{"compound": "amorphous HfO2 with 6.7 OH per 100 Å² of surface", "system": "diethylzinc adsorbed on a full inhibitor layer of aniline (bound by aniline + OH* → C6H6N* + H2O; 4.2 per nm²), 1.19 nm² cell", "method": "transition-state theory on r2SCAN+rVV10", "remark": "not checked against measurements; one patch of a glass that a learned potential made; with estimated vibrations", "Arrhenius activation energy of molecular desorption (250 °C) [eV]": 0.51, "log10 of the prefactor of molecular desorption in s⁻¹ (250 °C)": 17.0, "log10 of the rate constant of molecular desorption in s⁻¹ (150 °C)": 10.9, "log10 of the rate constant of molecular desorption in s⁻¹ (250 °C)": 12.1, "log10 of the rate constant of molecular desorption in s⁻¹ (350 °C)": 12.9}